Simulation summary

r²SCAN+rVV10 run on MnIr(112)/HgCdTe₂(100) [zincblende (110)] stack, lattice match 2 (remark: this method failed a lab check: work of separation) finished: interface separation energy = 1.94 J/m2
r²SCAN with HSE06 band edges run on ZrO₂ covered by Al₃Cd (remark: a learned potential made the glass; doubtful) finished: Schottky barrier height for holes = 4.30 eV